[HSE] trigonal Pm₂Y₂O₅Se in P3̄m1, No. 164 (remark: 4f levels left out): calculated smallest direct band-gap energy E_g,dir = 3.52 eV, calculated band gap in the presence of spin-orbit coupling = 3.05 eV
[SCAN] monoclinic Tl₂Mg₁₂Cd₄InAlSe₁₈ in Pm, No. 6: calculated smallest direct band-gap energy E_g,dir = 1.73 eV
[HSE] Sr4OsN4 in P-1: calculated smallest direct band-gap energy E_g,dir = 0.62 eV, calculated band gap in the presence of spin-orbit coupling = 0.54 eV
[HSE] orthorhombic NbO(PO₄) in Pca2₁, No. 29: calculated smallest direct band-gap energy E_g,dir = 4.13 eV, calculated band gap in the presence of spin-orbit coupling = 4.12 eV
[HSEsol] orthorhombic Mg₂CdZn₂Se₅ in Imm2, No. 44: calculated smallest direct band-gap energy E_g,dir = 2.36 eV, calculated band gap in the presence of spin-orbit coupling = 2.28 eV, calculated density = 4.60 g cm⁻³, energy above the lowest-energy combination of other phases = 22 meV/atom
[HSE] orthorhombic ThHf₂O₆ in Pbcn, No. 60: calculated smallest direct band-gap energy E_g,dir = 6.62 eV, calculated density = 9.57 g cm⁻³, energy above the lowest-energy combination of other phases = 35 meV/atom
[HSE] monoclinic CuHgSi₃P₅ in C2, No. 5: calculated smallest direct band-gap energy E_g,dir = 1.28 eV, calculated band gap in the presence of spin-orbit coupling = 1.19 eV, calculated density = 4.36 g cm⁻³, energy above the lowest-energy combination of other phases = 16 meV/atom
[HSE] Zn2TeS in R3m: calculated smallest direct band-gap energy E_g,dir = 1.28 eV, calculated band gap in the presence of spin-orbit coupling = 0.98 eV; vs measured: ZnS0.5Te0.5 (alloy): band gap = 2.36 eV
[r²SCAN] orthorhombic OsZnSi in Fdd2, No. 43: calculated smallest direct band-gap energy E_g,dir = 1.22 eV
[HSE] Li2CrO4 in R-3: calculated smallest direct band-gap energy E_g,dir = 4.43 eV
[HSE] Mg9Te2Se5S2 in Pmn21: calculated smallest direct band-gap energy E_g,dir = 2.32 eV, calculated band gap in the presence of spin-orbit coupling = 2.21 eV
[r²SCAN] rhombohedral NaInS₂ in R3̄m, No. 166: calculated smallest direct band-gap energy E_g,dir = 2.52 eV
[HSE] alpha-CaF₂: calculated smallest direct band-gap energy E_g,dir = 9.73 eV; vs measured: smallest direct gap = 11.7 eV (fluorite, single crystal, Γ15-Γ1 interband transition, above exciton peak, reflection spectra)
[HSE] monoclinic Ta₂Te₂O₁₁ in C2/c, No. 15: calculated smallest direct band-gap energy E_g,dir = 2.98 eV
[HSE] monoclinic Cd₂(SH)SBr in P2₁/m, No. 11: calculated smallest direct band-gap energy E_g,dir = 2.96 eV, calculated band gap in the presence of spin-orbit coupling = 2.91 eV
[HSE] monoclinic RaSr₂(O₂)₃ in C2/c, No. 15: calculated smallest direct band-gap energy E_g,dir = 4.59 eV, calculated band gap in the presence of spin-orbit coupling = 4.61 eV